Simulation summary

Calculations on the gas-phase dissociation Ni(NMe2)⁻ → Ni⁻ + NMe2 with ωB97M-V//ωB97X-D3(BJ) (remark: not checked against measurements; the double hybrid and the other functionals disagree; a ground state's spin is unsure) yield a reaction energy for dissociation at 0 K of 1.96 eV.

With harmonic transition-state theory on r2SCAN+rVV10//rev-vdW-DF2, we obtain for the fragmentation of Ti(CH3C(CH2)CH3)I3 into TiI3 and CH3C(CH2)CH3 (all adsorbed) on the aluminum-terminated (110) facet of Al3Ti (remark: the same calculation in rev-vdW-DF2 missed its lab check on barriers; may include the slab's own magnetism; the saddle has no imaginary mode on a rigid slab) a log10 of the forward rate coefficient in s⁻¹ at 200 °C of 10.7, a log10 of the forward rate coefficient in s⁻¹ at 300 °C of 11.2 and a log10 of the forward rate coefficient in s⁻¹ at 400 °C of 11.5.